Calculated properties

gaseous Au(NH3), name: amminegold by ωB97M-V without VV10//ωB97X-D3(BJ) (remark: not checked against measurements) => average static electronic dipole polarizability 9.15 Å³
gaseous TeOF4, name: tetrafluorooxotellurium by ωB97M-V without VV10//ωB97X-D3(BJ) (remark: not checked against measurements) => average static electronic dipole polarizability 6.28 Å³